Simulation summary

WC-type TaC by MACE-MPA-0 (machine-learned potential) -> G_Hill 88.78 GPa, VRH Young's modulus 242.5 GPa, elastic stiffness constant C11 473.5 GPa, elastic stiffness constant C12 223.6 GPa, elastic stiffness constant C13 175.4 GPa, elastic stiffness constant C33 623.5 GPa [experimental value: TaC (Fm-3m): shear modulus 221 GPa, Young's modulus 560 GPa]